Crystal; Symmetry; System; Functional; Remark; Substitution energy E_sub [eV]
Ge2Sn; Cm, No. 8; Sb substitutional on Ge (site 6 of 8), site fraction 1/24; DFT (LDA); -; 0.51
Sc3MnS6; R3; Hf substituting for Sc (site 1 of 3), 1 in 9; DFT-PBEsol; -; 0.23
Al4AsIn3P6; Cm, No. 8; Ge substitutional on Al (site 3 of 4), site fraction 1/12; r2SCAN+rVV10; doubtful; 2.19
BGa2Mg3Ru3; P31m, No. 157; Pb substitutional on Mg, site fraction 1/9; DFT (r2SCAN); -; 1.65
CsCl-type MnPd; -; Bi substitutional on Mn, site fraction 1/16; DFT (r2SCAN); -; 1.03
O4SnSr2; P4_2/ncm, No. 138; Ir substitutional on Sn, site fraction 1/4; r2SCAN+rVV10; -; 3.62
AgAlO2; P6_3/mmc, No. 194; Fe substitutional on Al, site fraction 1/8; DFT-PBEsol; -; 5.16
GeSi5; Amm2, No. 38; Sn substitutional on Ge, site fraction 1/12; DFT-PBEsol; -; 0.47
CdCr2S4; I4_1/amd, No. 141; Sb substitutional on Cd, site fraction 1/4; DFT (r2SCAN); -; 2.69
NiSb3Zr5; P6_3/mcm, No. 193; Ta substitutional on Zr (8-fold site), site fraction 1/20; r2SCAN+SOC; doubtful: it includes the strain energy of another functional's geometry; 1.29
ordered In0.25Al0.75P0.5As0.5; P1, No. 1; Sb substitutional on P (next to 3 Al and 1 In), site fraction 1/12; DFT-PBEsol; -; 0.91
BCu2Pd6; Fm-3m, No. 225; Ni substitutional on Pd, site fraction 1/24; DFT (r2SCAN); -; 0.54
Ba4Au3Zn; Pmm2; In substituting for Zn, 1 in 4; r2SCAN+SOC; -; -0.53
Mo6NiPt; P4/mmm, No. 123; Nb substitutional on Mo (next to 8 Mo and 4 Ni), site fraction 1/24; r2SCAN+SOC; doubtful: it includes the strain energy of another functional's geometry; -0.04
IrN2; P21/c; O substituting for N (site 2 of 2), 1 in 24; MACE-MPA-0 (machine-learned potential); doubtful; -0.04
AlC4Zr6; P2_1/m, No. 11; Pb substitutional on Al, site fraction 1/4; r2SCAN+SOC; doubtful: it includes the strain energy of another functional's geometry; 0.08
NaF3; R-3m; O substituting for F (4-fold site), 1 in 24; DFT (r2SCAN); -; 2.24
ordered Cd0.4Zn0.6S0.4Se0.6; Imm2, No. 44; In substitutional on Zn (next to 2 S and 2 Se), site fraction 1/9; r2SCAN+D4; -; 1.54
O3V; C2/m, No. 12; N substitutional on O (site 4 of 6), site fraction 1/24; rVV10; -; 4.51
ordered In0.5Ga0.5P0.875As0.125; Cm, No. 8; Pb substitutional on In (site 1 of 4), site fraction 1/12; DFT-PBEsol; doubtful; 1.54
In4Ga3AlSb8; Cm; Sn substituting for Ga (site 2 of 3), 1 in 6; hybrid DFT (HSE06); doubtful; 0.93
Co8Ta3W; P3m1, No. 156; Ti substitutional on Ta (next to 12 Co, 1 Ta and 3 W), site fraction 1/9; DFT-PBEsol; -; -0.12
AlB2-type B2Y; -; Sb substitutional on Y, site fraction 1/18; DFT-PBEsol; -; 2.94
NbTe2; -; Fe substitutional on Nb in a sheet, site fraction 1/12; r2SCAN+rVV10; doubtful: it includes the strain energy of another functional's geometry; 0.83
Ga4Ir2Sc; R-3m, No. 166; Si substitutional on Ga (10-fold site), site fraction 1/16; DFT (r2SCAN); -; -0.32
AsAu5Mg; P4/mmm, No. 123; Ni substitutional on Au (10-fold site), site fraction 1/20; PET-OMat-S (machine-learned potential); -; 0.13
AlAu2Zr3; Fd-3m, No. 227; Zn substitutional on Au, site fraction 1/8; vdW-DF2; doubtful: it includes the strain energy of another functional's geometry; 0.32
ScTaRuIr; F-43m; Zr substituting for Ta, 1 in 8; DFT-PBEsol; -; -0.88
Al2BaLaO6; Fm-3m, No. 225; Sc substitutional on La, site fraction 1/4; optB86b-vdW; doubtful: it includes the strain energy of another functional's geometry; 2.16
Al3Cu2Ni; P4/mmm, No. 123; Li substitutional on Cu, site fraction 1/8; DFT (r2SCAN); -; 0.17
Zr4V2C3N3; P3m1; Mo substituting for V (next to 6 N), 1 in 6; OFR2; doubtful: it includes the strain energy of another functional's geometry; 1.14
LuO3Y; Cm, No. 8; N substitutional on O (site 7 of 9), site fraction 1/18; DFT (r2SCAN); -; 5.79